Simulation summary

PbSe$_{6}$Sr$_{5}$ in P-31m
functional: GGA-PBEsol
elastic-constant Debye temperature T$_{D}$: 237.6 K